Simulation summary

crystal	space group	functional	remark	Ti₆InGa–Ti₆InSn mixing energy (P6̄m2 endmembers as reference) [meV per atom]
Ti-In-Ga-Sn compound Ti₁₂In₂GaSn	P6̄m2	PW91	doubtful: it includes the strain energy of another functional's geometry	-0.819